r²SCAN+rVV10 gives polar orthorhombic (Pca21) Hf0.5Zr0.5O2 with Er on 6.25% of the cation sites and compensating vacancies on 1.56% of the O sites ((111) film at +2% biaxial strain, one quasi-random Hf15Zr15Er2O63 cell, uniform polarization reversal through the tetragonal structure) (remark: 4f levels left out) a V_TS per cation of 34.30 Å³ and a computed bandgap (at the transition state) of 4.07 eV. r²SCAN+rVV10 predicts that Pca2₁ Hf0.5Zr0.5O2 with 6.25% Tm on cation sites, compensated by vacancies on 1.56% of O sites (zero stress, single Hf15Zr15Tm2O63 SQS cell, homogeneous polarization switching with polar and spacer layers interchanged) (remark: the band's highest image may be no saddle; 4f levels left out) has a V_TS per cation of 33.77 Å³ and a computed bandgap (at the transition state) of 4.14 eV.